Simulation summary

Calculations on the reaction Mo(CO)6 → Mo(CO)5* + CO on amino-functionalized HfO2(001) (monoclinic phase, μ-NH2 coverage 3.8/nm², μ-OH coverage 3.8/nm²) (cell footprint 1.06 nm², gas pressure set to 10 Pa) with transition-state theory on optB88-vdW//r2SCAN+rVV10 (remark: r2SCAN+rVV10 missed its lab check on sticking probabilities; the slab has a lower form) yield an Arrhenius Ea of the reaction from the adsorbed state at 250 °C of 1.28 eV, a log10(k/s⁻¹) from the adsorbed state at 250 °C of 0.6, a log10 of the back-reaction rate constant in s⁻¹ at 250 °C of 8.6 and a log10 of the reaction probability per impingement at T = 250 °C of -11.0.